## ordered Mg2Si0.5Ge0.5 [P4/mmm]
DFT (PBE) results
density ρ: 2.525 g/cc
nearest-neighbor distance averaged over all atoms: 2.762 Å
average bond length from Ge to its 8 closest atoms: 2.770 Å
average bond length from Si to its 8 closest atoms: 2.760 Å